Computed values

Crystal  System  Functional  Remark  Electronic adsorption energy ΔE_ads, exothermic negative [eV]
HCHO adsorbed on α-cristobalite SiO2(101) with 2.4 –OSi(CH3)3 and 2.4 –OH per nm²  molecular adsorption, coverage 0.61 nm⁻²  r²SCAN+rVV10  not checked against measurements; distant slab atoms move, so it may depend on the cell's size; one of several forms of this termination; at best metastable, as a reacted form is lower in r2SCAN+rVV10  -0.60
CH3 on clean Si(100)-p(2×2) with buckled dimers  molecular adsorption, coverage 0.85 nm⁻²  RPBE-D3//r²SCAN+rVV10  the same calculation in r2SCAN+rVV10 missed its lab check  -2.85